DFT results

Q: What does rev-vdW-DF2//r²SCAN+rVV10 give for the etch step (*O)3SiF + HCl(g) + H2O(g) → (*O)2SiClF + *OH + H2O(g) (HCl breaking the Si-O back bond, with H2O as the proton's relay) on OH-terminated SiO₂(101) (α-cristobalite, single silanols, 4.9 OH nm⁻²) (1.63 nm² cell) (remark: r2SCAN+rVV10 missed its lab check on barriers)?
A: The ΔE_TS vs. isolated reactants is 0.55 eV and the ΔE‡_rev (adsorbed products → TS) is 0.23 eV.

Q: What does rev-vdW-DF2//r²SCAN+rVV10 give for the reaction [C2H3O2]* + Hf(NO3)4 → NO3* + [C2H3O2]Hf(NO3)3 at a full inhibitor layer of acetic acid (bound by AcOH + NH2* → C2H3O2* + NH3; 4.3 per nm²), less one molecule per cell, on amorphous Si₃N₄ with 4.3×10¹⁴ cm⁻² NH₂ and 4.3×10¹⁴ cm⁻² NH (1.16 nm² cell) (remark: not checked against measurements; from a constrained structure, not a true saddle; its edge-sharing tetrahedra may be unusually reactive; one patch of a glass that a learned potential made; the slab has a lower form)?
A: The saddle-point energy relative to the isolated reactants is 0.95 eV and the E_TS − E_IS, with the adsorbed state as initial state (IS) is 2.02 eV.

Q: What does r²SCAN+rVV10 give for the reaction [C5H4N]* + HfCp(NMe2)3 → NMe2* + [C5H4N]Hf(C5H5)(NMe2)2* (HfCp(NMe2)3 = (cyclopentadienyl)tris(dimethylamido)hafnium) at a full inhibitor layer of pyridine (bound by pyridine → C5H4N* + ½ H2; 4.7 per nm²) on bare tungsten(110) (1.48 nm² cell) (remark: not checked against measurements; from a constrained structure, not a true saddle)?
A: The saddle-point energy relative to the isolated reactants is 5.21 eV and the E_TS − E_IS, with the adsorbed state as initial state (IS) is 5.92 eV.

Task: estimate the rev-vdW-DF2//r²SCAN+rVV10 result for the reaction [C4H10O3P]* + Ru(dmbd)(CO)3 → [C4H10O3P]Ru(dmbd)(CO)2* + CO (Ru(dmbd)(CO)3 = tricarbonyl(2,3-dimethylbutadiene)ruthenium) at a full inhibitor layer of butylphosphonic acid (bound by BuPO3H2 → PC4H10O3* + ½ H2; 5.4 per nm²), less one molecule per cell, on bare copper(111) (1.48 nm² cell) (remark: not checked against measurements; from a constrained structure, not a true saddle; the reference layer relaxed to a lower form).
Answer: saddle-point energy relative to the isolated reactants 3.20 eV and E_TS − E_IS, with the adsorbed state as initial state (IS) 3.58 eV